DFT results

[DFT (r2SCAN)] amorphous InGaZnO4, In atom (neighbours O at 2.14, 2.15, 2.16, 2.17, 2.23 and 2.35 Å; nearest metal In at 2.96 Å; 5.13 Å from the defect) at an O vacancy (charge +1; the missing O was bonded to 1 In, 1 Ga and 2 Zn; nearest metals Ga at 1.9 Å, Zn at 2.2 Å, Zn at 2.3 Å, In at 2.5 Å and Zn at 3.3 Å) (remark: a learned potential made the glass; it may ionize in a larger cell; this form is never the stable one in HSE06): spin-up minus spin-down s-electron count in the atomic PAW sphere = 0.005 electrons, p-projected spin density integrated over the atomic PAW sphere = 0.002 electrons, spin-up minus spin-down d occupation in the atom's PAW sphere = 0.001 electrons